Q: What does r2SCAN+rVV10 give for C11H11ClO3 (P2_1)?
A: The m_e* is 8.50 m₀.

Q: What does r²SCAN give for V2Rh5Pt (Amm2)?
A: The interband imaginary permittivity ε″ at 0.5 eV is 64, the interband imaginary permittivity ε″ at 0.75 eV is 50, the interband imaginary permittivity ε″ at 1 eV is 41, the interband imaginary permittivity ε″ at 1.25 eV is 48, the interband imaginary permittivity ε″ at 1.5 eV is 61 and the interband imaginary permittivity ε″ at 2 eV is 71.

Task: estimate the r2SCAN shifted to the HSE06 gap result for RbNaSb2O4 (C2).
Answer: long-wavelength limit of the optical refractive index n_∞ 1.85, high-frequency dielectric constant ε_∞ 3.42, optical constant n at 589 nm 1.91, zero-frequency electronic birefringence Δn(0) 0.143, Δn at 589 nm 0.156 and V_d 18

Q: What does HSE give for Cs3PdCl5 (P4/mbm)?
A: The calculated energy band gap is 3.5 eV.